First-principles data

Calculations on a vanadium atom occupying a Si lattice site in 4H-carborundum in P6_3mc (polytype 4H, cubic (k) Si lattice site, charge state q = +1) with HSE06 (remark: from a small supercell, whose images affect the defect strongly) yield an on-site force constant of V (softest direction) of 25.0 eV/Å², an on-site force constant of V (intermediate direction) of 29.2 eV/Å² and an on-site force constant of V (stiffest direction) of 29.2 eV/Å².